DFT results

Compound & Symmetry & System & Functional & Remark & Electron affinity (EA) [eV] & measured \\
\hline
HgZn2Se3 & Imm2 & (100) surface, 8.2 Å film & RPBE & - & 4.05 & - \\
PtSSe & - & isolated sheet & optB88-vdW & doubtful & 5.02 & - \\
orthorhombic MgHf$_{2}$O$_{5}$ & Cmcm & (001) slab, d$_{slab}$ = 15.5 Å & HSE06@PBE & - & 1.46 & - \\
baddeleyite-type NbNO & - & (010) slab, d$_{slab}$ = 10.0 Å & r²SCAN & - & 2.03 & - \\
anatase-type ZrO$_{2}$ & - & (001) slab, d$_{slab}$ = 13.5 Å & HSE06@PBE & - & 2.09 & ZrO2 (phase not stated): electron affinity 2.4 eV \\
orthorhombic GaAl$_{2}$PAs$_{2}$ & Imm2 & (010) slab, d$_{slab}$ = 6.0 Å & PBE+D3(BJ) & - & 4.89 & - \\
cubic BAs & F-43m & (110) surface, 11.8 Å film & HSE03 & - & 4.73 & - \\
orthorhombic Al$_{3}$P$_{2}$As & Imm2 & (010) slab, d$_{slab}$ = 11.8 Å & HSE06@PBE & - & 4.16 & - \\
CaFCl & P63/mmc & (11-20) surface, 5.9 Å film & r²SCAN & - & 1.22 & - \\
rhombohedral InBP$_{2}$ & R3m & (11-20) slab, d$_{slab}$ = 3.6 Å & GGA-PBE & - & 4.24 & - \\
A-Gd$_{2}$O$_{3}$ & - & (0001) slab, d$_{slab}$ = 11.5 Å & LDA & - & 3.29 & Gd2O3 (Ia-3): electron affinity 2.5 eV \\
rhombohedral ordered Ga$_{0.8}$Al$_{0.2}$Sb & R3m & (11-20) slab, d$_{slab}$ = 8.7 Å & r²SCAN+D4 & - & 3.98 & - \\
rhombohedral Y$_{2}$O$_{3}$ & R-3c & (0001) slab, d$_{slab}$ = 10.0 Å & LDA & - & 1.40 & Y2O3 (Ia-3): electron affinity 1.84 eV \\
orthorhombic InI & Cmcm & (001) slab, d$_{slab}$ = 14.1 Å & SCAN & - & 3.49 & - \\
InAl2P3 & Imm2 & (010) surface, 5.9 Å film & HSE06 & - & 5.02 & - \\
2H-GaS & - & isolated sheet, layer count 1 & r²SCAN+D3(BJ)-ATM & - & 3.65 & - \\